Simulation summary

Within r²SCAN, a Zn atom (bonded to 5 O; to 4 O without the defect; 3.75 Å from the defect) at interstitial H (charge -1; as H on metal; nearest metals Zn at 1.7 Å, Zn at 1.7 Å, Zn at 1.7 Å, Zn at 3.3 Å and Zn at 3.4 Å) in In-Zn-O in the amorphous phase (In:Zn at. ratio 1:5) (remark: not checked against measurements; a learned potential made the glass; usually not the lowest form at this charge; without the cell's charged background, about 0.2 eV higher per unit of positive charge; with the core hole its sign may differ) is found to have an initial-state Zn 1s binding-energy shift (relative to its element's mean in the defect-free film) of -0.25 eV and an initial-state Zn 1s binding-energy shift (relative to the same atom without the defect) of -0.18 eV.

A Zn atom (bonded to 4 O; 3.45 Å from the defect) at an O vacancy holding two H (charge +2; as one H on metal and a hydroxyl; the missing O was bonded to 4 Zn; nearest metals Zn at 1.8 Å, Zn at 1.9 Å, Zn at 2.1 Å, Zn at 2.4 Å and Zn at 3.4 Å) in Ga-Zn-O in the amorphous phase (Ga:Zn at. ratio 1:2) was studied in r²SCAN (remark: not checked against measurements; a learned potential made the glass; without the cell's charged background, about 0.2 eV higher per unit of positive charge; with the core hole its sign may differ), where its initial-state Zn 1s binding-energy shift (relative to its element's mean in the defect-free film) equals 0.28 eV and its initial-state Zn 1s binding-energy shift (relative to the same atom without the defect) equals 0.37 eV.

Within r²SCAN, a Zn atom (bonded to 4 O; to 5 O without the defect; 2.55 Å from the defect) at an O vacancy holding one H (charge +1; as H on metal; the missing O was bonded to 2 In and 2 Zn; nearest metals Zn at 1.9 Å, In at 2.1 Å, Zn at 2.6 Å, In at 3.0 Å and In at 3.6 Å) in In-Zn-O in the amorphous phase (In:Zn at. ratio 1:1) (remark: not checked against measurements; a learned potential made the glass; without the cell's charged background, about 0.2 eV higher per unit of positive charge; with the core hole its sign may differ) is found to have an initial-state Zn 1s binding-energy shift (relative to its element's mean in the defect-free film) of 0.32 eV and an initial-state Zn 1s binding-energy shift (relative to the same atom without the defect) of 0.17 eV.

Within r²SCAN, a Zn atom (bonded to 4 O; to 5 O without the defect; 3.02 Å from the defect) at an O vacancy holding one H (charge -1; as H on metal; the missing O was bonded to 2 Ga and 1 Zn; nearest metals Ga at 1.9 Å, Zn at 2.1 Å, Ga at 2.6 Å, Zn at 3.0 Å and Zn at 3.1 Å) in Ga-Zn-O in the amorphous phase (Ga:Zn at. ratio 1:1) (remark: not checked against measurements; a learned potential made the glass; metals trap two of the electrons; without the cell's charged background, about 0.2 eV higher per unit of positive charge; with the core hole its sign may differ) is found to have an initial-state Zn 1s binding-energy shift (relative to its element's mean in the defect-free film) of -0.05 eV and an initial-state Zn 1s binding-energy shift (relative to the same atom without the defect) of -0.16 eV.